At the PBEsol ΔSCF on r2SCAN geometries level, a copper dopant on a gallium site next to an arsenic-on-gallium antisite defect in zinc-blende AsGa [F-43m, cubic] (charge 0, atom: As with 1 Cu at 2.36 Å and 3 Ga at 2.41 to 2.42 Å, 2.4 Å from the defect) (remark: such values missed their lab check; one k-point can split like atoms by about 0.3 eV) shows a core-level As 3d binding-energy shift (relative to the perfect crystal) of -0.43 eV.